Computed values

Within PET-OMat-S (machine-learned potential), RhCu in Pm-3m is found to have a formation energy of 0.16 eV/atom.

Within DFT-HSE06, NiTa3 in Pm-3n (remark: doubtful: it includes the strain energy of another functional's geometry) is found to have a formation energy of -0.04 eV/atom.